Calculated properties

At the GGA-PBEsol level, Cu (fcc) sigma-3 (112)[1-10] symmetric tilt grain boundary containing Al (1 solute atom per 0.63 nm²) (remark: the same calculation in r2SCAN missed its lab check) shows a minimum segregation energy over all sites, relative to a substitutional site in bulk Cu (negative if bound) of -0.11 eV.